PET-OMat-S (machine-learned potential) run on Cu7Ag2Au3 in P-4m2 finished: formation energy per atom = -0.01 eV per atom
GGA-PBE run on PtRu4 in I4/mmm finished: DOS within ~0.2 eV of E_F = 0.975 states/eV per atom, Drude ħω_p (rms average over x, y and z) = 7.316 eV, ab-plane unscreened plasma frequency = 8.150 eV, unscreened plasma frequency along c = 5.265 eV, directionally averaged resistivity–mean free path product = 5.554 10⁻¹⁶ Ω m², bulk resistivity × MFP, basal plane = 4.405 10⁻¹⁶ Ω m²